According to DFT (r2SCAN), CoFe4Ni7 in P-1 has a Co magnetic moment of 2.00 μ_B. At the hybrid DFT (HSE06) level, Li3MnS6Sc2 in C2/m shows a computed energy band gap of 0.28 eV. According to r²SCAN+rVV10, Na3Se6TaTl2 in C2/m has a g(E_F) of 0.13 per eV per atom. At the DFT (r2SCAN) level, As4CdGa4S in R3m shows a B/G of 1.75, a speed of sound (longitudinal) of 4.87 km s⁻¹, a shear sound velocity of 2.77 km s⁻¹, a v_m of 3.08 km s⁻¹, a Debye temperature of 322 K and a κ_L,min of 0.71 W m⁻¹ K⁻¹. At the DFT (r2SCAN) level, CoRuTiZn in P4mm shows a Zn 3d electron count per atom (filled states) of 9.9 and an occupied Zn 3d band centre relative to E_F of -7.10 eV. According to hybrid DFT (HSE06), C18H18Cl2O in P-1 has a computed energy band gap of 5.11 eV. According to r²SCAN shifted to the HSE06 gap, KMgO9P3 in P-6c2 has a real part of the refractive index at 589 nm with the electric field perpendicular to c of 1.54 and a refractive index at 589 nm for light polarized along c of 1.57. According to r²SCAN+U, CdCr4MgO8 in F-43m has a magnesium electric field gradient (V_zz) of 0.168 ×10²¹ V/m², an EFG asymmetry (Mg) of 0.00, an absolute value of eQV_zz/h at the magnesium nucleus of 0.807 MHz, a position of the highest-frequency peak in the magnesium NQR spectrum of 0.242 MHz, a cadmium electric field gradient (V_zz) of 0.50 ×10²¹ V/m² and an EFG asymmetry (Cd) of 0.00.